[ωB97M-V//ωB97X-D3(BJ)] the gas-phase dissociation Zn(NHMe)⁻ → Zn + NHMe⁻ (remark: not checked against measurements): 0 K dissociation energy = 1.49 eV
[RPBE] single Mo adatom on the Co(0001) surface whose outermost layer is one-quarter Ti (remark: the added element's arrangement is assumed): dTS(ad–Co), shortest, lowest-barrier hop = 2.12 Å, zTS − z_top(clean) for the lowest-barrier hop = 1.48 Å, Bader charge at the transition state of the lowest-barrier hop = 0.03 e, magnitude of the adatom's Hirshfeld spin moment at the transition state of the lowest-barrier hop = 0.06 μB
[PBEsol on rescaled r²SCAN geometries] scandium trialuminide (Pm-3m), one F atom captured by the Sc monovacancy (remark: not checked against measurements): base-10 logarithm of the number of vacancies per host atom needed to bind half of the fluorine atoms at 100 °C = -13.1, base-10 logarithm of the number of vacancies per host atom needed to bind half of the fluorine atoms at 400 °C = -7.5, base-10 logarithm of the number of vacancies per host atom needed to bind half of the fluorine atoms at 800 °C = -4.8
[DFT-r2SCAN] a-InGaZnO (In:Ga:Zn = 1:1:2), Ga atom (neighbours O at 1.80, 1.80, 1.85 and 1.91 Å; nearest metal Zn at 2.98 Å; 2.42 Å from the defect) at interstitial H (charge +1; as a hydroxyl; nearest metals Ga at 2.4 Å, Zn at 2.5 Å, Ga at 3.2 Å, In at 3.3 Å and In at 3.6 Å) (remark: such values missed their lab check; a learned potential made the glass; the sign means little, as η is near 1): ⁷¹Ga C_Q = 15.8 MHz, ηQ = 0.99
[PBEsol on r²SCAN+rVV10 geometries] M-phase (P21/c) HfO2 (-111) film with 5 layers of metal ions and vacuum on both sides, 3 NH3 adsorbed on each surface per 44 Å² cell (remark: not checked against measurements): surface formation energy (mean of both faces, relative to the crystal and free NH3 at 0 K) = 0.17 J/m2, ΔE vs. bulk m-phase (P21/c) and free NH3 at 0 K = 45.4 meV per cation, adsorption energy per NH3 relative to the bare film (negative if favorable) = -0.917 eV
[RPBE//rev-vdW-DF2] adlayer of atomic C on Si-terminated PtSi(011) (axes b < a < c), lateral cell area: 1.58 nm² (remark: not checked against measurements; the surface itself rearranges; lies above a mixture of thinner and denser layers in rev-vdW-DF2): average formation energy per adsorbate with respect to CH4 and H2 gases, 5.7 adsorbates/nm² = 3.45 eV, average formation energy per adsorbate with respect to CH4 and H2 gases, 6.3 adsorbates/nm² = 3.50 eV, average formation energy per adsorbate with respect to CH4 and H2 gases, 7.6 adsorbates/nm² = 3.56 eV
[scalar-relativistic r²SCAN] free pair of neutral argon and thallium atoms, unrestricted formalism, lowest electronic state obtained: number of spin-up minus spin-down electrons with the atoms 0.3 Å apart = 1, number of spin-up minus spin-down electrons with the atoms 0.35 Å apart = 1, number of spin-up minus spin-down electrons with the atoms 0.4 Å apart = 1, number of spin-up minus spin-down electrons with the atoms 0.45 Å apart = 1, number of spin-up minus spin-down electrons with the atoms 0.5 Å apart = 3, number of spin-up minus spin-down electrons with the atoms 0.6 Å apart = 3
[HSE06 (partly with r²SCAN force constants) + T-matrix and Boltzmann transport] magnesium monoxide, point defect Zn_{Mg}, charge-neutral (remark: the same calculation in r2SCAN missed its lab check): κL at 300 K with 1 × 10¹⁷ defects/cm³ = 54.8 W m-1 K-1, lattice thermal conductivity at 300 K for a defect concentration of 1 × 10¹⁸ cm⁻³ = 54.7 W m-1 K-1, phonon contribution to the thermal conductivity at 300 K with 1 × 10¹⁹ defects per cm³ = 53.4 W m-1 K-1, lattice thermal conductivity κL (300 K, 1e20 defects/cm³) = 46.7 W m-1 K-1, κ_lat(300 K) at a defect concentration of 1×10²¹ cm⁻³ = 29.2 W m-1 K-1
[harmonic transition-state theory on optB88-vdW//rev-vdW-DF2] dissociation of adsorbed HCO into adsorbed CH and O on Ru(10-15) (remark: the same calculation in rev-vdW-DF2 missed its lab check on barriers): lg(k_fwd/s⁻¹) at 200 °C = 8.1, lg(k_fwd/s⁻¹) at 300 °C = 9.0, lg(k_fwd/s⁻¹) at 400 °C = 9.6, log10 of the reverse rate constant in s⁻¹ at 300 °C, per site at unit coverages = -0.1
[DFT-r2SCAN] amorphous-phase InGaZnO4, O atom (bonded to 2 In, 1 Ga and 1 Zn; 2.86 Å from the defect) at an O vacancy holding one H (charge -1; as H on metal; the missing O was bonded to 2 Ga and 1 Zn; nearest metals Ga at 1.9 Å, Zn at 2.1 Å, Ga at 2.7 Å, Ga at 3.1 Å and Zn at 3.4 Å) (remark: not checked against measurements; a learned potential made the glass; it may ionize in a larger cell; metals trap two of the electrons, and in HSE06 such forms are almost never as stable as charge +1; without the cell's charged background, about 0.2 eV higher per unit of positive charge; with the core hole its sign may differ): initial-state oxygen 1s core-electron binding energy minus its mean value in the film without defects = 0.06 eV, O 1s binding energy shift in the initial-state approximation, relative to the same atom without the defect = 0.04 eV
[r²SCAN+rVV10//rev-vdW-DF2] SiO on the (111) surface of iridium (remark: the same calculation in rev-vdW-DF2 missed its lab check): adsorption energy (negative values indicate binding) = -3.49 eV, ΔEf (vs. H2O(g), SiH4(g), H2(g)) = -1.74 eV
[rev-vdW-DF2//r²SCAN+rVV10] bare NiAl(110), etch step HBr(g) → Br (on 1 Al and 2 Ni) + H (on 1 Al and 1 Ni) (HBr breaking its H-Br bond), 0.92 nm² cell (remark: not checked against measurements): ΔE_ads before reaction (negative if bound) = -0.28 eV, reaction energy referenced to the separated reactants = -1.37 eV
[PBE0-D3(BJ)] gaseous AsBr2: permanent electric dipole moment = 1.23 D, HOMO energy, E_HOMO = -6.53 eV, computed ε_LUMO − ε_HOMO = 3.12 eV, vibrational zero-point energy = 4.2 kJ mol⁻¹, S°(298 K) = 323 J/(mol K), harmonic frequency of the mode with the highest IR intensity = 298 cm⁻¹
[r²SCAN+rVV10] amorphous SiO2 of ordinary density, built by bond switching, one Ar atom, at one cell's lowest site, centred 2.89 Å from the nearest atom of the undisturbed glass, closest contact Ar to O 2.98 Å, at rest (remark: the glass is a bond-switching model): highest harmonic vibrational wavenumber of the guest in the rigid glass = 120 cm⁻¹, 2nd highest guest harmonic frequency in the frozen-host approximation = 60 cm⁻¹, harmonic wavenumber ν̃ of the 3rd highest guest mode in a rigid glass matrix = 50 cm⁻¹
[DFT-HSE06] hafnium zirconate (Pc), point defect v_{Zr}, polar orthorhombic phase, Hf and Zr in alternate (001) planes, charge -1, spin 1/2, about C1 symmetry, nucleus: Hf with 7 O at 2.06 to 2.38 Å, 3.23 Å from the atom with the most spin (remark: the state is in doubt; the isotropic part lacks core polarization): ¹⁷⁷Hf principal hyperfine coupling constant (smallest in magnitude) = -5.05 MHz, principal component of A(¹⁷⁷Hf) with the second-largest magnitude = -5.15 MHz, hafnium-177 hyperfine interaction tensor eigenvalue farthest from zero = -5.49 MHz
[transition-state theory on ωB97M-V//r²SCAN+rVV10] (2×1)-reconstructed Si0.5Ge0.5(100) with each dimer atom capped by one H, reaction Si-H* + aniline → Si-NHPh* + H2, surface cell area 1.22 nm², p = 10 Pa (remark: r2SCAN+rVV10 missed its lab check on sticking probabilities; one random arrangement of the alloy): base-10 logarithm of the per-site net rate in s⁻¹ at 150 °C, assuming no competing reactions = -15.6, base-10 logarithm of the per-site net rate in s⁻¹ at 250 °C, assuming no competing reactions = -12.7, base-10 logarithm of the per-site net rate in s⁻¹ at 350 °C, assuming no competing reactions = -10.7, base-10 logarithm of the per-site net rate in s⁻¹ at 450 °C, assuming no competing reactions = -9.3
[r²SCAN+rVV10] (110) face of silicon in which every outermost atom carries one hydrogen atom, reaction Si-H* + PCl3 → Si-Cl* + PHCl2, slab cell with a surface area of 1.25 nm²: Si–Cl separation at the saddle point for the bond that forms = 2.23 Å, P–H separation at the saddle point for the bond that forms = 1.58 Å, dTS(Si–H) of the bond cleaved in the reaction = 2.13 Å, dTS(P–Cl) of the bond cleaved in the reaction = 2.35 Å, lower bound for the imaginary normal-mode frequency of the first-order saddle point = 148 cm⁻¹, ZPE correction to ETS (reference: separated reactants) = -0.01 eV
[DFT-r2SCAN] zirconium (P63/mmc), point defect v_{Zr} (q = 0) (remark: not checked against measurements): E_form = 2.29 eV
[B2GP-PLYP-D3(BJ)//ωB97X-D3(BJ)] gaseous ZnF2, name: zinc difluoride (remark: not checked against measurements): IE_ad = 13.71 eV, EA_v = 0.30 eV, AEA = 0.90 eV, vertical electron detachment energy of the anion = 2.14 eV
[r²SCAN-D4//ωB97X-D3(BJ)] gas-phase Ni(O2CH)2 fragmentation yielding Ni(O2CH) and O2CH (remark: not checked against measurements; a ground state's spin is unsure): energy required to break the bond at T = 0 K = 4.21 eV
[RPBE] Σ67 (337)[1-10] symmetrical tilt boundary in face-centered cubic rhodium (remark: not checked against measurements; a lower structure may exist; the work of separation may be too high; may not be converged): work of separation = 3.28 J/m2
[DFT-r2SCAN] titanium monoaluminide (P4/mmm), point defect P_{i}, lowest-energy site, P coordinated by 4 Ti and 2 Al (remark: run without spin, though r2SCAN would give the crystal moments; rough, from a coarse k-mesh): trace of the relaxation volume tensor = 22.0 Å³
[HSE06 (partly with r²SCAN force constants) + T-matrix and Boltzmann transport] 4H-SiC (P63mc), Mo on Si's site, 4H polytype, quasi-cubic (k) Si site, neutral, 2 unpaired electrons, 1e20 defects/cm³ (remark: the same calculation in r2SCAN missed its lab check; leaves out scattering by the defect's spin or reorientation; from a small supercell, whose images affect the defect strongly): mode-averaged phonon scattering rate at 2 THz due solely to defect-induced mass disorder = 0.50 ns⁻¹, mode-averaged phonon scattering rate at 3 THz due solely to defect-induced mass disorder = 3.5 ns⁻¹, mode-averaged phonon scattering rate at 4 THz due solely to defect-induced mass disorder = 19 ns⁻¹, mode-averaged phonon scattering rate at 6 THz due solely to defect-induced mass disorder = 320 ns⁻¹, mode-averaged phonon scattering rate at 8 THz due solely to defect-induced mass disorder = 91 ns⁻¹, mode-averaged phonon scattering rate at 12 THz due solely to defect-induced mass disorder = 60 ns⁻¹
[DFT-HSE06] CaIrIn4 (Pmma), r2SCAN structure, axes b < c < a: resistivity–mean free path product for transport along a, constant-λ approximation = 41.3 ×10⁻¹⁶ Ω m², ρλ along the b axis at constant λ = 20.4 ×10⁻¹⁶ Ω m², ρ₀λ product along c (constant mean free path approximation) = 37.0 ×10⁻¹⁶ Ω m², ρλ product (constant mean free path, from the direction-averaged conductivity) = 29.9 ×10⁻¹⁶ Ω m²